Computed values

parallel bilayer of WSi2N4 sliding from AbBcBbA BcCaCcB to AbBcBbA CaAbAaC stacking, stacking listed bottom to top, anions in uppercase; DFT-LDA (remark: not checked against measurements; the LDA lacks long-range dispersion); energy per unit area required to separate the layers: 9.59 meV/Å²
gas-phase reaction RhCl → Rh + Cl; a collision-limit estimate on CCSD(T)//PBE0-D3(BJ) (remark: not checked against measurements; spin-orbit coupling is treated only roughly; a ground state's spin is unsure; the program warned about an electronic state); log10 of an upper bound on the high-pressure rate constant in s⁻¹ at 200 °C: -27.2; log10 of an upper bound on the high-pressure rate constant in s⁻¹ at 300 °C: -19.9; log10 of an upper bound on the high-pressure rate constant in s⁻¹ at 400 °C: -14.8
Ru(0001), with a quarter layer of O in hcp hollows (2×2), HfCl4 adsorbed, 1.01 nm² cell; r²SCAN+rVV10; supercell dipole moment change due to adsorption, positive when the positive end points to the vacuum: -0.10 e Å; adsorption-induced work function change: 0.16 eV; ZPE correction to the adsorption energy: 0.01 eV; ΔS_ads (harmonic, 250 °C, 1 bar): -173 J/(mol K)
bare W(110) versus amorphous Si3N4 with 4.3 NH2 and 4.3 NH per nm², initial uptake of tricarbonyl(cycloheptatriene)molybdenum after the inhibitor aniline (100 Pa; a full layer wherever it stays), precursor at 10 Pa; transition-state theory on optB88-vdW//r²SCAN+rVV10 (no better than guessing on published processes) (remark: r2SCAN+rVV10 missed its lab check on sticking probabilities; first steps on ideal surfaces, not a film's selectivity; one patch of a glass that a learned potential made; the slab has a lower form; this approach missed its lab check on selectivity; uptake on W(110) may be too high); base-10 logarithm of the uptake rate on W(110) relative to Si3N4 at 150 °C: 12.3; base-10 logarithm of the uptake rate on W(110) relative to Si3N4 at 250 °C: 10.9; base-10 logarithm of the uptake rate on W(110) relative to Si3N4 at 350 °C: 9.2
alpha-aluminium oxide in R-3c, #167, interstitial H adjacent to a C atom occupying an O lattice site, charge +1, C1 symmetry, atom: the defect's C, with 1 H, 1 O and 4 Al as neighbours; r²SCAN; Einstein wavenumber ν̃_E in the stiffest direction with the remaining atoms held fixed: 1076 cm^-1; Einstein-oscillator wavenumber ν̃_E for one atom vibrating along its second-stiffest axis in an otherwise rigid lattice: 756 cm^-1; single-atom vibrational frequency in the softest direction with all other atoms frozen: 476 cm^-1
MoO(C2H5)Cl3(ads) → MoOCl3(ads) + C2H5(ads) on Mo(110); harmonic transition-state theory on rev-vdW-DF2 (remark: this method missed its lab check on barriers; only an estimate, as no saddle converged); log10(k_f/s⁻¹) at 200 °C: 9.8; log10(k_f/s⁻¹) at 300 °C: 10.3; log10(k_f/s⁻¹) at 400 °C: 10.7; log10 of the reverse rate coefficient in s⁻¹ per surface site at 300 °C, for unit coverages of the reacting species: 0.1
reaction Ir(CH2CHCH2)* + H* → Ir* + CH3CHCH2* on Ir(211); rev-vdW-DF2 (remark: this method puts whole depositions too far uphill); energy change of the surface reaction, each species adsorbed on its own: 0.60 eV
non-crystalline HfO2, reaction Hf-O + HF → Hf-F + H-O of one molecule with one Hf-O bond, for cleavage of one 1.92 Å bond chosen for its low transition- and final-state energies, with attack on Hf bound to 7 O and the leaving O bridging 2 Hf at 113°; PBE0-D3(BJ) on r²SCAN+rVV10 geometries (remark: a learned potential made the glass); calculated electronic gap of the cell at k = 0 before the gas molecule enters: 6.44 eV
gas-phase reaction SiCl3(CH2CH2CH3) + Si(OH)(CH3)(OSiH3)2 → Si(CH3)(OSiH3)2(OSiCl2(CH2CH2CH3)) + HCl, second reactant: a molecular model of a silanol beside a methyl; surface modeled: a low-k organosilicate; transition-state theory with Eckart tunneling on ωB97M-V//ωB97X-D3(BJ) (remark: not checked against measurements; part of the path wasn't followed, so the barrier may be higher); base-10 logarithm of the high-pressure-limit probability of reaction per collision at 100 °C: -14.8; base-10 logarithm of the high-pressure-limit probability of reaction per collision at 200 °C: -13.4; base-10 logarithm of the high-pressure-limit probability of reaction per collision at 300 °C: -12.5; base-10 logarithm of the high-pressure-limit probability of reaction per collision at 400 °C: -11.9
gas-phase dissociation AlMeF2⁺ → AlMeF + F⁺; ωB97M-V//ωB97X-D3(BJ) (remark: not checked against measurements); D(0 K): 13.50 eV
amorphous InGaZnO4 (a-InGaZnO4), Ga atom (bonded to 4 O; 3.10 Å from the defect) at an O vacancy holding two H (charge +2; as one H on metal and a hydroxyl; the missing O was bonded to 2 Ga and 1 Zn; nearest metals Ga at 2.0 Å, Zn at 2.1 Å, Ga at 2.5 Å, Ga at 3.1 Å and In at 3.4 Å); LAK on r²SCAN geometries (remark: such values missed their lab check; a learned potential made the glass); NQCC C_Q for Ga-71: -16.7 MHz
aqueous conversion of [In(HO2)(OH)(H2O)4]⁺ (octahedral, singlet, ligand bound by 1 O, protonated at O) to [In(H2O2)(OH)2(H2O)3]⁺ (octahedral, singlet, ligand bound by 1 OH, protonated at O and coordinated O), balanced by liquid water; ligand, in any protonation state: peroxide; LC-ωPBE-D3(BJ)/SMD//B3LYP-D4 with no outer waters (remark: not checked against measurements); standard Gibbs energy change at 25 °C: 8.2 kJ mol⁻¹
CH3CH(CH3)O adlayer on the Si/Ti-terminated Ti5Si3(0001) surface, simulation cell of 1.44 nm² in the surface plane; rev-vdW-DF2; work function at an adsorbate density of 2.1 nm⁻²: 2.92 eV
gaseous RuI2(CO)3, name: tricarbonyldiiodoruthenium; binary-encounter-Bethe (BEB) theory on Hartree-Fock orbitals with an ωB97M-V threshold (remark: not checked against measurements; its ionization threshold is unsure; Hartree-Fock's electronic state may differ from DFT's); electron-impact ionization rate constant (Maxwellian EEDF, T_e = 2 eV): 1.1e-15 m³/s; electron-impact ionization rate constant (Maxwellian EEDF, T_e = 3 eV): 7e-15 m³/s; electron-impact ionization rate constant (Maxwellian EEDF, T_e = 5 eV): 3.8e-14 m³/s; electron-impact ionization rate constant (Maxwellian EEDF, T_e = 10 eV): 1.7e-13 m³/s
monoclinic zirconium oxide in P2_1/c, #14, Ti atom occupying a Zr lattice site, charge -2, spin 1, about C1 symmetry, nucleus: O with 2 Zr at 1.98 to 2.06 Å and 1 Ti at 2.15 Å, 2.15 Å from the atom with the most spin; PBEsol on HSE06 geometries; ¹⁷O isotropic hyperfine coupling constant: 3.40 MHz; axial component of the ¹⁷O hyperfine tensor, (A∥ − A_iso)/2: 0.49 MHz; eQV_zz/h at the ¹⁷O nucleus: -0.92 MHz; atomic spin population (Voronoi partitioning): 0.037 electrons
dissociation of adsorbed CO into C and O adatoms on the Si-terminated TaSi2(10-12) surface; harmonic transition-state theory on RPBE//rev-vdW-DF2 (remark: the surface itself rearranges); log10 of the reverse rate coefficient in s⁻¹ per surface site at 300 °C, for unit coverages of the reacting species: -3.3